| Crystal | System | Theory | Remark | Nuclear quadrupole coupling constant C_Q of ¹⁷O [MHz] | Asymmetry parameter η of the electric field gradient tensor |
|---|---|---|---|---|---|
| amorphous InGaZnO4 of low density (4.75 g/cm³) | O atom (bonded to 2 In and 2 Zn; 3.93 Å from the defect) at an O vacancy (charge 0; the missing O was bonded to 3 In; nearest metals In at 1.8 Å, In at 1.9 Å, In at 2.3 Å, Ga at 3.2 Å and Zn at 3.6 Å) | DFT-r2SCAN | such values missed their lab check; a learned potential made the glass | 2.24 | 0.46 |